Calculated properties

## monoclinic HfO2 (P21/c), S on O's site next to interstitial F, in its lowest form at each charge
HSE06 hybrid DFT results
remark: it may have changed its form; not checked against measurements
CTL (+1/-1) referenced to the valence band edge, +2% in-plane biaxial strain on (001): 2.716 eV